DFT results

Within DSH, ordered GeZr0.5Ti0.5O4 (space group Cmm2) (constrained to the Hf2ZrTiO8 lattice) is found to have a calculated band gap of 4.17 eV.
LaRu (space group Pm-3m) (on the lattice of YRu) was studied in rev-vdW-DF2, where its calculated band gap equals 0.00 eV.